* ordered Sn$_{0.1}$Si$_{0.4}$Ge$_{0.5}$ (Cm, #8), +1.5% strain applied along the [001] axis: PBE (remark: doubtful: the gap is so narrow that the bands may be inverted) harmonic average of the effective mass of holes over crystal directions 0.079 m_e
* ordered AlTe$_{0.5}$Se$_{0.375}$S$_{0.125}$ (P3m1, #156), -1.2% (0001) biaxial strain: PBE+D3(BJ) harmonic average of the effective mass of holes over crystal directions 0.333 m_e, total energy per atom referenced to zero strain 2.648 meV/atom, mean biaxial stress (tension positive) -1.237 GPa